Relaxed structures from a DFT study of interstitial N near the interface of amorphous SiO2 on amorphous InGaZnO4

They can include metastable forms and reference structures, such as a clean host or a free molecule. Learned potentials proposed many of the starting structures, and made any amorphous part.

A periodic cell (Ga20In20NO150Si35Zn20, charge +2, net moment 1 μB), relaxed in HSE06:
246
Lattice="11 0 0 0 11 0 0 0 26.3236" pbc="T T T"
Si 9.352 9.966 0.08
O 7.676 9.926 0.18
O 6.903 1.881 0.295
O 1.641 7.766 0.34
O 9.86 0.406 0.465
O 4.817 3.648 0.481
Zn 8.971 2.045 0.587
Ga 6.382 0.188 0.725
O 2.195 2.676 0.742
O 2.286 10.68 0.693
In 5.462 5.771 0.822
O 6.845 7.304 1.032
N 10.843 5.577 1.147
O 9.495 5.68 1.129
O 9.951 8.821 1.119
Zn 3.549 3.524 1.951
Ga 0.695 8.583 2.001
In 1.792 1.008 2.143
O 0.332 4.859 2.117
In 8.603 7.472 2.107
O 8.823 3.038 2.241
O 6.192 10.93 2.501
O 4.375 5.327 2.557
O 2.235 8.21 2.971
Ga 10.342 3.503 3.054
O 0.659 10.268 3.066
O 5.816 2.848 3.204
O 10.552 7.391 3.184
Zn 5.001 9.471 3.184
O 3.497 10.733 3.246
O 0.357 2.028 3.307
O 3.054 2.371 3.444
Zn 7.647 2.384 3.574
Zn 3.469 6.859 3.59
Ga 5.574 4.568 3.829
O 8.007 8.557 3.788
In 4.887 1.151 3.998
O 7.07 5.611 3.969
Zn 7.408 10.352 4.049
Ga 2.179 9.749 4.084
O 4.99 7.908 4.237
Zn 0.492 5.961 4.261
O 8.525 0.84 4.434
O 10.201 4.454 4.642
In 10.654 0.614 4.703
O 2.312 5.911 4.788
In 9.772 8.258 4.944
Zn 6.731 7.356 4.985
O 5.745 10.527 5.049
Ga 2.548 2.187 5.248
O 1.758 0.535 5.364
O 4.754 4.607 5.468
O 7.231 3.098 5.585
In 8.267 4.925 5.595
O 2.641 8.989 5.699
O 10.688 9.826 5.785
O 4.288 1.904 5.924
O 8.536 6.949 5.976
O 0.15 7.003 6.09
Zn 4.776 9.111 6.068
Ga 3.106 5.005 6.227
O 1.867 3.546 6.3
O 10.202 1.834 6.401
In 8.084 1.38 6.548
Zn 10.874 3.65 6.492
Ga 1.809 7.602 6.599
Ga 5.567 3.459 6.753
O 6.16 7.91 6.981
O 8.165 10.406 7.161
In 1.946 10.506 7.257
O 9.455 4.786 7.372
O 2.93 6.394 7.392
O 6.138 1.756 7.646
O 6.643 4.864 7.603
Ga 9.968 6.641 7.563
Ga 4.483 0.923 7.694
Zn 10.017 9.855 7.658
O 4.161 10.119 7.653
O 4.013 3.912 7.92
Ga 7.476 8.859 7.874
O 2.709 1.299 8.093
O 1.535 8.636 8.185
O 9.184 8.161 8.292
Zn 5.708 6.582 8.428
Zn 10.408 1.68 8.521
O 8.515 2.238 8.507
Ga 2.403 3.046 8.46
O 0.298 10.982 8.516
O 0.562 3.305 8.748
Ga 7.928 4.02 8.692
O 0.352 6.193 8.787
In 2.284 6.973 9.417
Ga 6.68 1.492 9.499
O 4.334 7.624 9.489
O 6.832 9.237 9.564
O 4.934 0.725 9.717
Ga 10.767 4.719 9.681
In 4.714 9.604 9.795
O 6.577 3.323 9.934
Zn 4.78 4.077 9.876
O 8.937 4.908 9.966
Zn 0.894 9.664 10.072
O 3.081 3.008 10.256
O 6.308 6.162 10.415
O 3.487 5.551 10.572
O 7.627 0.737 10.846
O 2.821 10.13 10.788
In 8.319 9.705 10.95
O 10.273 10.379 10.901
In 3.115 1.128 11.069
O 1.38 7.991 11.093
O 0.531 4.99 11.332
Ga 7.931 5.86 11.256
Ga 4.781 6.728 11.324
O 9.766 2.498 11.452
Zn 2.35 4.282 11.54
O 8.968 7.306 11.687
Ga 10.58 0.9 11.939
In 7.753 2.627 11.892
O 1.272 1.612 12.036
O 4.772 8.51 12.024
O 5.716 2.498 12.341
In 0.137 6.924 12.378
Zn 10.567 3.846 12.623
O 7.589 4.629 12.578
In 2.711 8.919 12.762
O 7.59 9.511 12.866
O 3.61 1.15 13.109
O 4.587 5.728 13.056
O 2.214 6.872 13.385
O 9.93 0.044 13.492
O 2.48 4.188 13.465
Ga 5.776 9.203 13.524
Si 5.131 1.552 13.55
O 10.239 5.507 13.649
Zn 8.527 7.915 13.565
O 5.942 0.149 13.673
O 10.421 8.39 13.734
O 1.38 10.138 13.755
Zn 7.912 0.187 13.94
In 5.971 4.248 13.915
Si 3.146 5.639 13.895
In 1.926 2.098 14.045
O 8.25 2.112 14.049
O 10.876 2.706 14.152
Si 10.863 9.876 14.194
O 6.659 7.75 14.388
O 4.111 9.215 14.497
O 5.146 2.562 14.78
Si 9.5 2.573 15.006
Si 9.786 5.479 15.201
O 8.677 6.666 15.41
O 6.39 5.314 15.542
O 3.481 5.653 15.471
O 9.134 4.051 15.567
Si 7.03 6.744 15.621
O 10.436 10.031 15.765
O 2.109 2.025 16.012
O 0.075 5.745 16.117
Si 4.098 9.691 16.066
O 9.78 1.57 16.233
O 5.436 10.574 16.263
O 7.948 10.809 16.394
O 2.796 10.53 16.471
Si 9.557 0.034 16.672
Si 3.642 5.132 17.003
O 6.692 7.433 17.034
Si 2.508 0.99 17.146
O 4.42 3.743 17.065
O 4.251 8.454 17.073
Si 6.562 0.193 17.212
O 6.345 1.785 17.377
O 2.139 4.999 17.602
Si 0.638 5.585 17.608
Si 4.995 2.524 17.922
Si 5.299 7.512 17.856
O 3.83 1.409 17.999
O 4.509 6.118 17.956
O 1.326 0.849 18.237
O 9.917 10.818 18.219
O 0.643 7.073 18.25
O 10.659 4.633 18.481
O 6.572 10.526 18.683
Si 10.967 0.732 19.061
O 10.209 2.141 19.263
O 5.77 8.092 19.302
O 5.386 3.084 19.402
O 2.674 8.223 19.551
Si 10.403 3.655 19.73
Si 1.243 7.476 19.676
Si 5.96 9.615 19.857
O 4.457 10.028 20.319
O 3.127 4.007 20.378
O 0.283 0.094 20.504
O 1.479 6.138 20.54
O 0.25 8.467 20.476
Si 4.702 3.836 20.632
O 9.11 4.139 20.604
O 0.644 3.68 20.758
Si 3.413 8.91 20.82
O 5.262 5.343 20.861
Si 1.845 4.675 21.061
O 6.85 9.749 21.19
Si 0.688 9.78 21.327
O 4.117 7.714 21.689
O 2.268 9.664 21.676
O 4.91 2.979 21.993
Si 5.099 6.475 21.99
Si 8.786 3.92 22.159
O 6.589 7 22.267
O 7.494 3.006 22.369
O 2.078 4.842 22.66
O 10.937 9.805 22.744
Si 6.844 10.33 22.711
O 6.121 0.776 22.782
O 9.03 8.001 22.766
Si 6.102 2.37 22.882
O 10.049 3.262 22.933
O 8.519 5.35 22.948
Si 7.934 6.88 23.097
O 8.419 10.574 23.069
O 4.522 5.721 23.348
Si 9.52 9.442 23.366
Si 3.069 5.227 23.846
O 6.205 9.313 23.769
O 5.855 2.831 24.42
Si 10.608 3.486 24.423
O 0.896 2.59 24.744
O 10.751 5.126 24.682
O 2.464 6.562 24.662
O 7.67 6.933 24.718
O 3.047 3.982 24.883
O 3.048 9.318 24.971
O 9.727 9.326 24.967
O 3.164 1.194 25.072
Si 2.368 2.582 25.442
O 9.364 3.224 25.443
In 8.702 5.255 25.445
Si 2.932 7.854 25.645
In 6.325 8.472 25.586
Zn 0.791 6.23 25.803
Si 3.335 10.722 25.814
Si 6.103 3.151 25.966
O 6.933 4.556 26.157
O 4.433 7.395 26.155
O 4.92 10.478 26.228

A periodic cell (Ga20In20NO150Si35Zn20, charge +2, net moment 1 μB), relaxed in HSE06:
246
Lattice="11 0 0 0 11 0 0 0 26.3236" pbc="T T T"
Si 9.351 9.965 0.092
O 7.676 9.919 0.19
O 6.877 1.861 0.274
O 1.623 7.788 0.326
O 9.857 0.403 0.49
O 4.819 3.658 0.471
Zn 8.93 2.023 0.593
Ga 6.369 0.173 0.724
O 2.223 2.643 0.735
O 2.279 10.663 0.688
In 5.474 5.761 0.81
O 6.871 7.281 1.032
O 9.642 5.725 1.068
O 9.954 8.82 1.129
O 0.808 5.275 1.349
N 10.616 4.944 1.653
Zn 3.543 3.53 1.948
Ga 0.709 8.579 1.974
In 1.762 1.014 2.117
In 8.636 7.432 2.095
O 8.698 3.007 2.243
O 4.382 5.332 2.546
O 6.175 10.928 2.502
Ga 10.242 3.519 2.987
O 2.231 8.223 2.975
O 0.646 10.28 3.059
O 0.292 2.064 3.227
O 5.763 2.848 3.21
O 10.569 7.365 3.181
Zn 4.977 9.467 3.176
O 3.482 10.733 3.242
O 3.014 2.373 3.438
Zn 7.582 2.346 3.599
Zn 3.459 6.855 3.562
Ga 5.563 4.574 3.826
O 8.009 8.543 3.765
In 4.856 1.144 3.999
O 7.068 5.611 3.962
Zn 7.39 10.333 4.034
Ga 2.159 9.761 4.08
O 4.974 7.908 4.24
Zn 0.489 5.98 4.307
O 8.503 0.82 4.441
O 10.2 4.475 4.579
In 10.639 0.641 4.668
O 2.318 5.832 4.71
In 9.772 8.275 4.921
Zn 6.729 7.36 4.968
O 5.736 10.528 5.048
Ga 2.538 2.21 5.243
O 1.731 0.566 5.353
O 4.757 4.625 5.472
O 7.222 3.103 5.579
In 8.262 4.928 5.583
O 2.619 9.016 5.703
O 10.667 9.85 5.769
O 4.274 1.914 5.923
O 8.551 6.953 5.961
O 0.163 7.027 6.084
Zn 4.771 9.113 6.065
Ga 3.097 5.026 6.202
O 1.862 3.56 6.312
O 10.191 1.854 6.373
In 8.077 1.384 6.543
Zn 10.874 3.659 6.467
Ga 1.793 7.654 6.636
Ga 5.56 3.471 6.754
O 6.164 7.912 6.971
O 8.148 10.424 7.186
In 1.932 10.541 7.249
O 9.468 4.793 7.343
O 2.916 6.416 7.363
Ga 9.96 6.65 7.545
O 6.132 1.768 7.642
O 6.651 4.872 7.594
Zn 10.004 9.875 7.646
O 4.153 10.126 7.646
Ga 4.481 0.928 7.691
O 4.014 3.933 7.922
Ga 7.471 8.863 7.875
O 2.709 1.313 8.097
O 1.537 8.669 8.21
O 9.184 8.171 8.279
Zn 5.712 6.586 8.422
O 0.286 0.003 8.502
Zn 10.405 1.701 8.508
O 8.515 2.249 8.495
Ga 2.404 3.064 8.454
O 0.562 3.316 8.749
Ga 7.922 4.023 8.689
O 0.352 6.208 8.772
In 2.284 6.974 9.421
Ga 6.676 1.494 9.493
O 4.331 7.623 9.477
O 6.826 9.224 9.568
O 4.933 0.726 9.71
Ga 10.768 4.734 9.67
In 4.708 9.604 9.788
O 6.577 3.325 9.93
Zn 4.78 4.083 9.876
O 8.935 4.926 9.945
Zn 0.893 9.668 10.066
O 3.082 3.015 10.253
O 6.302 6.158 10.411
O 3.48 5.557 10.571
O 7.629 0.737 10.834
O 2.82 10.134 10.784
In 8.318 9.706 10.945
O 10.273 10.382 10.893
In 3.112 1.133 11.061
O 1.381 7.994 11.092
Ga 7.929 5.862 11.249
O 0.526 4.998 11.324
Ga 4.779 6.73 11.322
O 9.764 2.502 11.445
Zn 2.344 4.283 11.538
O 8.966 7.307 11.682
Ga 10.579 0.903 11.932
In 7.753 2.623 11.89
O 1.27 1.617 12.029
O 4.769 8.511 12.018
O 5.715 2.496 12.333
In 0.138 6.927 12.378
Zn 10.564 3.85 12.617
O 7.591 4.629 12.568
In 2.71 8.923 12.76
O 7.59 9.513 12.862
O 3.608 1.152 13.101
O 4.587 5.727 13.051
O 2.215 6.875 13.382
O 9.928 0.047 13.485
Si 5.129 1.552 13.543
O 2.477 4.191 13.461
Ga 5.775 9.204 13.52
O 10.244 5.509 13.648
Zn 8.526 7.916 13.56
O 5.94 0.149 13.668
O 10.42 8.394 13.729
O 1.379 10.144 13.749
Zn 7.911 0.186 13.944
In 5.973 4.248 13.908
Si 3.145 5.64 13.891
In 1.924 2.098 14.041
O 8.248 2.112 14.046
O 10.873 2.707 14.145
Si 10.862 9.88 14.188
O 6.658 7.749 14.379
O 4.111 9.215 14.494
O 5.146 2.564 14.771
Si 9.499 2.575 15.002
Si 9.787 5.48 15.2
O 8.678 6.668 15.403
O 6.393 5.313 15.535
O 3.482 5.657 15.466
O 9.132 4.052 15.561
Si 7.03 6.745 15.614
O 10.438 10.035 15.759
O 2.109 2.025 16.007
O 0.072 5.745 16.121
Si 4.099 9.689 16.064
O 9.78 1.572 16.23
O 5.441 10.567 16.262
O 7.951 10.809 16.392
O 2.8 10.532 16.468
Si 9.56 0.035 16.67
Si 3.643 5.132 16.997
O 6.69 7.435 17.025
Si 2.51 0.992 17.143
O 4.421 3.743 17.05
O 4.248 8.452 17.071
Si 6.564 0.191 17.211
O 6.346 1.783 17.367
O 2.141 4.996 17.597
Si 0.639 5.582 17.61
Si 4.999 2.528 17.912
Si 5.3 7.511 17.852
O 3.833 1.414 17.994
O 4.512 6.115 17.951
O 1.329 0.852 18.234
O 9.923 10.816 18.215
O 0.648 7.07 18.253
O 10.665 4.626 18.484
O 6.576 10.528 18.683
Si 10.972 0.729 19.062
O 10.209 2.135 19.266
O 5.776 8.091 19.295
O 5.397 3.098 19.384
O 2.684 8.205 19.56
Si 10.415 3.647 19.735
Si 1.247 7.468 19.68
Si 5.965 9.612 19.855
O 4.461 10.022 20.316
O 3.147 4.021 20.381
O 0.293 0.088 20.503
O 1.469 6.127 20.542
O 0.257 8.463 20.478
Si 4.723 3.844 20.623
O 9.134 4.138 20.622
O 0.668 3.658 20.748
Si 3.424 8.901 20.824
O 5.288 5.348 20.861
Si 1.854 4.669 21.062
O 6.853 9.738 21.191
Si 0.698 9.775 21.329
O 4.139 7.713 21.695
O 2.277 9.655 21.678
O 4.94 2.974 21.973
Si 5.115 6.468 22.001
Si 8.815 3.916 22.178
O 6.605 6.983 22.3
O 7.523 3.001 22.388
O 2.076 4.839 22.662
O 10.949 9.803 22.748
Si 6.857 10.324 22.71
O 6.137 0.772 22.778
O 9.043 7.997 22.781
Si 6.121 2.367 22.876
O 10.084 3.267 22.949
O 8.554 5.345 22.971
Si 7.956 6.871 23.121
O 8.433 10.572 23.058
O 4.522 5.708 23.347
Si 9.532 9.442 23.373
Si 3.069 5.213 23.85
O 6.226 9.311 23.777
O 5.848 2.834 24.407
Si 10.628 3.45 24.451
O 2.472 6.54 24.681
O 7.701 6.92 24.743
O 0.906 2.538 24.755
O 10.791 5.079 24.76
O 3.053 3.952 24.867
O 3.05 9.302 24.96
O 9.731 9.342 24.974
O 3.186 1.168 25.065
Si 2.385 2.554 25.436
O 9.362 3.181 25.443
In 8.732 5.226 25.461
Si 2.929 7.843 25.643
In 6.337 8.46 25.591
Si 3.335 10.699 25.812
Zn 0.824 6.173 25.883
Si 6.099 3.147 25.953
O 6.948 4.539 26.149
O 4.433 7.394 26.166
O 4.915 10.442 26.238

A periodic cell (Ga20In20NO150Si35Zn20, charge +1, net moment 2 μB), relaxed in HSE06:
246
Lattice="11 0 0 0 11 0 0 0 26.3236" pbc="T T T"
Zn 0.312 6.152 0.044
Si 9.351 10.07 0.087
O 7.662 9.966 0.174
O 9.807 0.543 0.386
O 6.77 1.885 0.374
O 4.722 3.727 0.498
O 1.538 7.591 0.451
Zn 8.868 2.133 0.567
Ga 6.315 0.154 0.717
O 2.22 2.528 0.722
O 9.51 6.182 0.74
O 2.227 10.521 0.787
In 5.435 5.817 0.861
O 6.656 7.479 1.081
O 10.019 9.046 1.189
N 0.652 4.651 1.78
In 8.614 7.597 1.851
Zn 3.457 3.609 1.951
Ga 0.885 8.651 1.979
In 1.862 1 2.176
O 8.868 3.182 2.2
O 1.75 4.972 2.238
O 6.055 10.777 2.472
O 4.457 5.39 2.653
Zn 4.637 9.354 2.763
Ga 10.453 3.519 2.946
O 2.654 8.409 2.853
O 10.9 7.412 3.129
O 0.738 10.235 3.124
O 5.892 2.815 3.192
O 0.363 1.992 3.269
O 3.511 10.876 3.341
O 3.082 2.441 3.449
Zn 7.742 2.412 3.528
O 8.133 8.528 3.644
Zn 3.639 6.924 3.696
Ga 5.619 4.517 3.839
Zn 7.383 10.28 3.875
In 4.999 1.144 4.046
O 7.081 5.599 3.977
Ga 2.236 9.822 4.156
O 8.545 0.799 4.285
Zn 0.65 5.994 4.304
O 5.116 8.155 4.262
O 10.341 4.507 4.517
In 10.641 0.611 4.679
In 9.892 8.221 4.788
Zn 6.829 7.385 4.882
O 2.442 6.128 4.967
Ga 2.566 2.199 5.216
O 6.115 10.827 5.271
O 1.734 0.563 5.395
O 4.775 4.572 5.472
In 8.371 4.928 5.49
O 7.283 3.12 5.562
O 2.656 9.022 5.722
O 10.591 9.832 5.75
O 4.268 1.885 5.927
O 8.62 6.961 5.866
Zn 5.01 9.27 5.995
O 0.217 7.024 6.089
O 10.115 1.847 6.332
O 1.872 3.577 6.25
Ga 3.174 4.983 6.318
In 7.951 1.25 6.404
Zn 10.892 3.62 6.453
Ga 1.927 7.55 6.563
Ga 5.625 3.483 6.755
O 6.235 7.931 6.97
O 9.484 4.786 7.302
In 1.993 10.489 7.264
O 8.191 10.483 7.426
O 3.019 6.384 7.478
Ga 10.019 6.638 7.511
O 6.135 1.81 7.622
O 6.631 4.882 7.633
Zn 10.052 9.816 7.634
O 4.236 10.133 7.598
Ga 4.503 0.947 7.682
O 3.999 3.89 7.916
Ga 7.526 8.842 7.911
O 2.734 1.272 8.149
O 1.579 8.618 8.179
O 9.224 8.122 8.277
Zn 10.352 1.637 8.403
Zn 5.697 6.617 8.404
O 8.485 2.223 8.459
Ga 2.4 3.019 8.486
O 0.321 10.979 8.477
O 0.556 3.266 8.721
Ga 7.94 4.01 8.652
O 0.377 6.162 8.767
Ga 6.776 1.48 9.435
In 2.291 6.974 9.427
O 4.351 7.636 9.516
O 6.849 9.137 9.611
O 5.001 0.715 9.692
Ga 10.779 4.694 9.657
In 4.749 9.613 9.759
O 6.605 3.304 9.935
Zn 4.813 4.086 9.872
O 8.947 4.902 9.926
Zn 0.915 9.66 10.032
O 3.105 3.009 10.268
O 6.293 6.122 10.42
O 3.492 5.552 10.58
O 7.649 0.719 10.844
O 2.847 10.124 10.766
In 8.336 9.691 10.943
O 10.29 10.362 10.873
In 3.142 1.119 11.047
O 1.38 7.996 11.098
Ga 7.931 5.838 11.227
O 0.529 4.975 11.319
Ga 4.784 6.731 11.325
O 9.763 2.499 11.441
Zn 2.357 4.284 11.54
O 8.968 7.278 11.682
Ga 10.582 0.896 11.892
In 7.741 2.627 11.857
O 1.279 1.593 12.012
O 4.76 8.493 12.056
O 5.713 2.495 12.35
In 0.129 6.911 12.363
Zn 10.559 3.84 12.614
O 7.598 4.622 12.57
In 2.703 8.91 12.754
O 7.58 9.49 12.855
O 3.608 1.139 13.1
O 4.578 5.713 13.07
O 9.927 0.04 13.45
O 2.202 6.858 13.383
O 2.469 4.174 13.466
Ga 5.759 9.196 13.538
Si 5.125 1.544 13.554
O 10.239 5.497 13.647
Zn 8.511 7.893 13.555
O 5.933 0.137 13.671
O 10.405 8.382 13.712
O 1.369 10.126 13.757
Zn 7.909 0.184 13.865
In 5.97 4.233 13.903
Si 3.133 5.625 13.899
In 1.913 2.075 14.024
O 8.237 2.098 14.026
O 10.865 2.693 14.144
Si 10.843 9.869 14.168
O 6.65 7.757 14.411
O 4.087 9.216 14.512
O 5.139 2.552 14.785
Si 9.482 2.556 14.986
Si 9.769 5.461 15.194
O 8.662 6.649 15.407
O 9.11 4.033 15.546
O 6.373 5.304 15.534
O 3.444 5.643 15.481
Si 7.015 6.733 15.629
O 10.381 10.019 15.731
O 2.093 1.999 15.993
O 0.05 5.715 16.123
Si 4.065 9.688 16.079
O 9.747 1.551 16.216
O 5.389 10.592 16.27
O 7.904 10.797 16.419
O 2.754 10.508 16.505
Si 9.514 0.016 16.655
Si 3.604 5.122 17.012
O 4.388 3.735 17.074
O 6.673 7.402 17.052
O 4.242 8.451 17.083
Si 6.52 0.191 17.228
Si 2.468 0.983 17.152
O 6.309 1.783 17.398
O 2.101 4.978 17.615
Si 0.593 5.548 17.621
Si 4.956 2.518 17.939
Si 5.277 7.498 17.869
O 3.788 1.405 18.008
O 4.471 6.112 17.959
O 1.273 0.884 18.234
O 9.896 10.785 18.194
O 0.582 7.033 18.267
O 10.602 4.587 18.472
O 6.506 10.519 18.696
Si 10.912 0.719 19.053
O 10.109 2.105 19.264
O 5.74 8.081 19.315
O 5.343 3.074 19.419
O 2.61 8.182 19.567
Si 10.334 3.619 19.732
Si 1.185 7.424 19.697
Si 5.901 9.606 19.874
O 4.388 9.994 20.324
O 3.075 3.939 20.406
O 0.228 0.053 20.481
O 1.424 6.071 20.534
O 0.19 8.414 20.496
O 9.074 4.139 20.634
O 0.602 3.601 20.716
Si 4.655 3.821 20.652
O 5.168 5.347 20.847
Si 3.342 8.882 20.836
Si 1.78 4.606 21.072
O 6.785 9.773 21.207
Si 0.615 9.746 21.326
O 4.031 7.695 21.716
O 2.195 9.647 21.677
O 4.912 2.995 22.018
Si 4.99 6.435 22.019
Si 8.779 3.955 22.207
O 6.486 6.967 22.271
O 7.495 3.028 22.442
O 1.964 4.766 22.666
O 10.85 9.791 22.73
Si 6.781 10.351 22.732
O 6.086 0.809 22.813
O 8.91 8.018 22.824
Si 6.091 2.402 22.934
O 10.079 3.349 22.949
O 8.491 5.391 22.982
Si 7.815 6.888 23.132
O 8.352 10.585 23.101
O 4.391 5.648 23.338
Si 9.449 9.448 23.402
O 6.107 9.342 23.772
Si 2.941 5.128 23.878
O 5.819 2.851 24.471
Si 10.563 3.474 24.488
O 2.351 6.416 24.712
O 7.475 6.917 24.726
O 0.772 2.461 24.809
O 2.988 3.79 24.804
O 10.822 5.043 24.878
O 2.881 9.159 25.038
O 9.707 9.368 24.992
O 3.022 1.003 25.068
Si 2.281 2.438 25.419
O 9.202 3.217 25.356
In 8.64 5.284 25.465
In 6.193 8.487 25.585
Si 2.783 7.661 25.673
Si 3.215 10.56 25.843
Si 6.02 3.186 26.026
O 4.307 7.318 26.182
O 6.893 4.553 26.254
O 4.825 10.36 26.265

A periodic cell (Ga20In20NO150Si35Zn20, net moment 1 μB), relaxed in HSE06:
246
Lattice="11 0 0 0 11 0 0 0 26.3236" pbc="T T T"
O 7.626 9.981 0.15
Si 9.317 10.08 0.082
O 9.765 0.56 0.347
Zn 0.347 5.941 0.259
O 6.726 1.908 0.38
O 1.5 7.587 0.447
O 4.674 3.75 0.542
Zn 8.838 2.153 0.568
Ga 6.291 0.172 0.714
O 2.191 2.54 0.73
O 9.454 6.181 0.797
O 2.208 10.53 0.797
In 5.397 5.838 0.863
O 6.6 7.52 1.091
O 9.974 9.073 1.199
N 0.662 4.696 1.768
In 8.569 7.623 1.849
Zn 3.299 3.748 1.985
Ga 0.894 8.645 1.958
In 1.889 1.014 2.194
O 8.895 3.165 2.204
O 1.743 4.964 2.521
O 6.066 10.771 2.469
O 4.492 5.417 2.684
Ga 10.535 3.562 2.842
O 2.703 8.407 2.836
Zn 4.652 9.344 2.751
O 10.958 7.416 3.119
O 0.757 10.216 3.121
O 5.952 2.81 3.216
O 0.382 1.991 3.272
O 3.529 10.872 3.345
O 3.135 2.437 3.449
Zn 7.796 2.402 3.529
Zn 3.674 6.931 3.703
O 8.156 8.522 3.667
Ga 5.65 4.509 3.834
Zn 7.397 10.27 3.877
In 5.012 1.156 4.034
O 7.104 5.605 3.975
Zn 0.791 5.918 4.149
Ga 2.257 9.799 4.137
O 8.56 0.784 4.292
O 5.15 8.174 4.277
O 10.382 4.486 4.505
In 10.659 0.607 4.66
In 9.953 8.175 4.774
Zn 6.856 7.378 4.899
O 2.504 6.183 5.03
Ga 2.578 2.202 5.2
O 6.143 10.85 5.275
O 1.741 0.571 5.399
In 8.453 4.921 5.421
O 4.804 4.561 5.474
O 7.323 3.139 5.596
O 2.659 9.028 5.722
O 10.578 9.827 5.735
O 4.273 1.873 5.929
O 8.649 6.947 5.872
Zn 5.039 9.284 5.984
O 0.244 6.998 6.087
O 10.131 1.844 6.325
O 1.901 3.577 6.264
Ga 3.213 4.979 6.337
In 7.962 1.238 6.391
Zn 10.908 3.625 6.367
Ga 1.959 7.52 6.536
Ga 5.672 3.493 6.753
O 6.252 7.93 6.97
In 2.005 10.485 7.248
O 9.492 4.771 7.303
O 3.054 6.378 7.508
Ga 10.037 6.631 7.49
O 8.193 10.493 7.463
O 6.151 1.812 7.62
Zn 10.06 9.815 7.612
O 4.261 10.136 7.589
Ga 4.516 0.954 7.662
O 6.618 4.89 7.679
O 4.021 3.877 7.918
Ga 7.546 8.832 7.908
O 2.752 1.255 8.179
O 1.607 8.617 8.18
O 9.243 8.118 8.277
Zn 10.379 1.647 8.365
Zn 5.694 6.612 8.396
O 8.502 2.217 8.461
Ga 2.415 3.013 8.474
O 0.331 10.973 8.463
Ga 7.977 4.015 8.623
O 0.579 3.255 8.742
O 0.384 6.165 8.774
Ga 6.811 1.473 9.419
In 2.302 6.973 9.423
O 4.369 7.638 9.527
Ga 10.795 4.688 9.648
O 6.86 9.114 9.61
O 5.03 0.711 9.692
In 4.763 9.617 9.729
O 6.635 3.294 9.94
Zn 4.842 4.086 9.851
O 8.963 4.887 9.934
Zn 0.932 9.648 9.996
O 3.13 3.011 10.265
O 6.301 6.112 10.434
O 3.504 5.554 10.582
O 7.669 0.711 10.849
O 2.864 10.118 10.761
In 8.355 9.679 10.916
O 10.31 10.342 10.864
In 3.163 1.115 11.019
O 1.39 7.996 11.101
Ga 7.943 5.83 11.221
O 0.542 4.97 11.318
Ga 4.794 6.731 11.324
O 9.778 2.493 11.443
Zn 2.374 4.281 11.53
O 8.982 7.268 11.679
In 7.753 2.644 11.826
Ga 10.595 0.885 11.864
O 1.293 1.576 12
O 4.761 8.481 12.072
O 5.733 2.497 12.36
In 0.136 6.903 12.352
Zn 10.576 3.832 12.609
O 7.614 4.624 12.578
In 2.705 8.909 12.737
O 7.58 9.477 12.827
O 3.623 1.136 13.084
O 4.583 5.705 13.08
O 9.94 0.034 13.43
O 2.205 6.852 13.385
O 2.471 4.167 13.462
Zn 8.514 7.891 13.542
Ga 5.762 9.193 13.534
Si 5.135 1.54 13.552
O 10.249 5.49 13.646
O 5.942 0.131 13.668
O 10.409 8.374 13.707
Zn 7.921 0.191 13.773
O 1.376 10.115 13.767
In 5.978 4.225 13.895
Si 3.133 5.618 13.898
In 1.922 2.062 14.005
O 8.244 2.091 14.01
O 10.875 2.686 14.145
Si 10.844 9.862 14.16
O 6.665 7.77 14.423
O 4.089 9.221 14.515
O 5.141 2.544 14.787
Si 9.486 2.544 14.974
Si 9.77 5.447 15.187
O 8.666 6.636 15.409
O 9.108 4.02 15.537
O 6.368 5.306 15.526
O 3.43 5.64 15.485
Si 7.02 6.729 15.63
O 10.364 10.011 15.718
O 2.103 1.989 15.976
O 0.046 5.696 16.126
Si 4.066 9.692 16.078
O 9.741 1.541 16.209
O 5.379 10.611 16.273
O 2.749 10.499 16.517
O 7.896 10.789 16.454
Si 9.505 0.008 16.651
Si 3.594 5.124 17.015
Si 2.467 0.982 17.145
O 4.38 3.739 17.079
O 6.679 7.388 17.06
O 4.253 8.456 17.082
Si 6.51 0.198 17.237
O 6.306 1.792 17.408
O 2.094 4.981 17.627
Si 0.579 5.536 17.626
Si 4.949 2.522 17.944
Si 5.28 7.497 17.87
O 3.783 1.407 18.007
O 4.464 6.116 17.959
O 1.27 0.902 18.227
O 9.909 10.773 18.185
O 0.551 7.024 18.268
O 10.589 4.574 18.477
O 6.472 10.529 18.707
Si 10.911 0.717 19.045
O 10.093 2.094 19.261
O 5.737 8.082 19.318
O 5.325 3.074 19.427
O 2.578 8.169 19.567
Si 10.315 3.606 19.739
Si 1.151 7.416 19.7
Si 5.874 9.609 19.881
O 4.354 9.98 20.32
O 3.058 3.954 20.404
O 0.233 0.051 20.471
O 1.381 6.063 20.537
O 0.158 8.413 20.493
O 9.05 4.121 20.634
O 0.588 3.585 20.716
Si 4.636 3.824 20.66
Si 3.313 8.865 20.836
O 5.163 5.344 20.85
Si 1.756 4.602 21.078
O 6.752 9.793 21.213
Si 0.59 9.742 21.326
O 4.003 7.678 21.709
O 2.168 9.628 21.682
O 4.881 2.994 22.024
Si 4.971 6.428 22.027
Si 8.751 3.966 22.215
O 6.456 6.981 22.281
O 7.458 3.051 22.46
O 1.94 4.762 22.667
O 10.816 9.804 22.721
Si 6.753 10.366 22.742
O 6.062 0.825 22.829
O 8.877 8.035 22.812
Si 6.057 2.42 22.959
O 10.053 3.366 22.953
O 8.468 5.413 22.955
Si 7.791 6.899 23.137
O 8.325 10.597 23.103
O 4.368 5.634 23.334
Si 9.419 9.457 23.405
O 6.072 9.351 23.768
Si 2.911 5.135 23.885
O 5.762 2.867 24.49
Si 10.524 3.502 24.5
O 2.329 6.432 24.688
O 7.455 6.933 24.729
O 0.735 2.486 24.817
O 2.959 3.799 24.811
O 10.776 5.066 24.902
O 2.844 9.169 25.041
O 9.68 9.372 24.989
O 2.977 1.013 25.07
O 9.15 3.233 25.347
Si 2.242 2.452 25.433
In 8.628 5.316 25.502
In 6.147 8.502 25.587
Si 2.731 7.666 25.674
Si 3.183 10.57 25.845
Si 5.962 3.212 26.05
O 6.846 4.579 26.242
O 4.268 7.326 26.168
O 4.798 10.38 26.257
